First-principles data

LAK on r²SCAN geometries predicts that an O atom (bonded to 3 In at 2.01 to 2.13 Å) in amorphous InGaZnO4 of low density (4.75 g/cm³) (defect-free, quenched sample 6) (remark: such values missed their lab check; a learned potential made the glass) has a nuclear quadrupole coupling constant C_Q of ¹⁷O of 4.02 MHz.